First-principles data

WF6 adsorbed on bare monoclinic ZrO2(-111), coverage 0.75 per nm², intact by r²SCAN+rVV10 (remark: not checked against measurements; at best metastable, as a reacted form is lower in r2SCAN+rVV10) -> energy of adsorption, negative when adsorption is favorable -2.63 eV
dangling bond of Si3≡C• type near the SiO₂ interface with both polar faces of 4H-SiC (model 3), interface 2 (SiO₂ on the carbon face, (0001̄), of 4H-SiC), 1.0 Å into the 4H-SiC by HSE06 (remark: one site in one model; this method failed its lab check) -> U_eff (q = 0) 2.01 eV
3-atom Pt cluster on bare NiSi(010), in the setting Pnma, whose b is the shortest axis, most stable isomer identified, with any surface reaction by r²SCAN+rVV10 (remark: this method missed its lab check; may include a change of the surface itself; it reacts with the surface, and a lower structure may well be missing; the thin slab distorts; the surface is metastable, as it has a lower form) -> energy released per atom when isolated adatoms aggregate into the cluster (positive if exothermic) 0.17 eV, E/atom above the bulk metal -1.17 eV, binding energy per atom relative to free atoms (positive = bound) 7.28 eV
a free-standing (110) film of 8 cation layers cut from monoclinic (P21/c) HfO2, with 1 × (O replaced by 2 F) on each face per 38 Å² cell by r²SCAN+rVV10 (remark: not checked against measurements) -> expansion (+) or contraction (−) of the 1–2 cation layer spacing relative to bulk (numbering starts at the outermost layer, both faces averaged) -6.9 %, expansion (+) or contraction (−) of the 2–3 cation layer spacing relative to bulk (numbering starts at the outermost layer, both faces averaged) 2.9 %, expansion (+) or contraction (−) of the 3–4 cation layer spacing relative to bulk (numbering starts at the outermost layer, both faces averaged) -1.6 %, expansion (+) or contraction (−) of the 4–5 cation layer spacing relative to bulk (numbering starts at the outermost layer, both faces averaged) 1.1 %
low-density amorphous InGaZnO₄ (5.24 g/cm³), O atom (bonded to 2 In and 2 Ga; 3.05 Å from the defect) at interstitial H (charge -1; as H on metal; nearest metals In at 1.7 Å, Ga at 3.1 Å, Ga at 3.5 Å, Zn at 3.7 Å and Ga at 3.7 Å) by LAK on r²SCAN geometries (remark: such values missed their lab check; a learned potential made the glass; usually not the lowest form at this charge) -> C_Q(¹⁷O) -2.35 MHz
L12 Mg₃In by TASK (remark: not checked against measurements) -> ρ₀λ product (constant mean free path approximation) 11.2 ×10⁻¹⁶ Ω m²
benzene adsorbed on bare Cu(111), adsorbed without dissociation, 1.14/nm² by r²SCAN+rVV10 -> shortest adsorbate–surface C–Cu distance 2.65 Å
fluorine-passivated α-Al₂O₃(0001) with 15.3 fluorine atoms per nm², reaction Al(CH3CN)2* + 3 F* → Al vacancy + AlF3(CH3CN)2(g) at a top Al atom (originally bonded to 3 O and 3 F), 1.37 nm² surface cell by ωB97M-V//r²SCAN+rVV10 (remark: not checked against measurements; a state may be metastable) -> E_des of the etch product 3.01 eV
silicon, Ge_{Si}–V_{Si} pair, charge +1, spin 1/2, about Cs symmetry, nucleus: Si with 4 Si at 2.35 to 2.36 Å, 3.84 Å from the atom with the most spin, mean of 2 alike by DD-PBE0 on HSE06 geometries (remark: sensitive to the k-mesh) -> N↑ − N↓ in the atom's Voronoi cell 0.036 electrons
clean (0001) facet of Ru, tetrakis(ethylmethylamido)hafnium adsorbed on a full inhibitor layer of acetic acid (bound by AcOH → C2H3O2* + ½ H2; 7.6 per nm²), less one molecule per cell,, supercell area 1.57 nm², p_gas = 10 Pa by transition-state theory on rev-vdW-DF2//r²SCAN+rVV10 (remark: not checked against measurements; with estimated vibrations) -> log10 of the equilibrium fractional coverage by the intact molecule at 250 °C, ignoring reactions -11.7
the gas-phase abstraction MoI4 + H → MoI3 + HI by CCSD(T)//ωB97X-D3(BJ) (remark: the same calculation in ωB97M-V missed its lab check on activation energies; a lower saddle may exist; its basis overbinds saddles with such heavy atoms, so the barrier is probably too low) -> H(TS) − H(separated reactants) at 298 K on the quartet path -62.1 kJ/mol
amorphous SiO₂ surface bearing 4.1 OH groups per nm², reaction toluidine → C7H8N* + H* (by N-H scission, opening one of the surface's Si-O bonds; toluidine = p-toluidine), supercell area 1.45 nm², p_gas = 10 Pa by transition-state theory on rev-vdW-DF2//r²SCAN+rVV10 (remark: this method missed its lab check on sticking probabilities; one patch of a glass that a learned potential made; the slab has a lower form; with estimated vibrations) -> log10(k/s⁻¹) from the adsorbed state at 250 °C -0.5
aluminum antimonide (F4̄3m, cubic), Frank partial of vacancy type, b = 1/3⟨111⟩, ξ = ⟨110⟩, SF plane (111), best core geometry from the search, dipole configuration under periodic boundary conditions, core spacing 18 Å by r2SCAN (remark: not checked against measurements) -> shortest Al-Sb bond length at the Sb core 2.60 Å, largest Al–Sb bond distance at the Sb core 2.87 Å, shortest Sb–Sb bond in the Sb dislocation core 2.92 Å, max. Sb-Sb bond length, Sb core 3.32 Å
amorphous In-Ga-Zn-O (In:Ga:Zn = 1:1:2), Ga atom (bonded to 4 O at 1.81 to 1.89 Å) (the higher in coupling of 2 such), quenched, defect-free, sample ID 2 by r2SCAN (remark: such values missed their lab check; a learned potential made the glass) -> ⁷¹Ga C_Q -11.5 MHz, ηQ 0.47
rupture of the Si–N linkage of Si(OH)₃-N(SiH₃)₂, a molecular model of silicon nitride, by HF together with H₃PO₄ in aqueous medium, 3 more waters included explicitly, 1 mol dm⁻³ etchant with its components already associated, proceeds associatively by r²SCAN-D4/SMD//B3LYP-D4 (remark: this method missed its lab check) -> Gibbs free energy of the third intermediate (adduct) relative to the separated reactants at 25 °C 28.9 kJ/mol, Gibbs free energy change at 25 °C from the separated reactants to transition state 4 (H-transfer step) 34.8 kJ/mol, free energy of the adduct INT4 relative to the isolated reactants at 25 °C 4.6 kJ/mol, Gibbs free energy of the fifth transition state (Si–N bond cleavage) relative to the separated reactants at 25 °C 5.6 kJ/mol, free energy of the product complex with respect to the isolated reactants at 25 °C -38.2 kJ/mol
gaseous TeMeF by PBE0-D3(BJ) -> permanent dipole moment 2.60 D, HOMO level -6.17 eV, calculated E_gap (HOMO-LUMO) 4.09 eV, zero-point energy (ZPE) 99.9 kJ/mol, standard entropy S° at 298 K 304 J/(mol K), calculated harmonic wavenumber of the strongest IR absorption band 614 cm⁻¹